Calculated properties

We ran GGA-PBEsol on SeTe [P4/mmm, #123] and found that its density of states within about 0.2 eV of the Fermi level is 0.599 states/eV per atom.
We ran GGA-PBE on the (010) surface plane of pyrite-type palladium diselenide (d_slab = 9.4 Å) (remark: doubtful) and found that its density of states within about 0.2 eV of the Fermi level is 0.474 states/eV per atom.
We ran GGA-PBEsol on the (101) surface plane of ThCr2Si2-type As2BaRh2 (d_slab = 3.8 Å) and found that its density of states within about 0.2 eV of the Fermi level is 1.180 states/eV per atom.
When HfZr3 [P63/mmc] is calculated with GGA-PBE, the density of states within about 0.2 eV of the Fermi level is 0.932 states/eV per atom.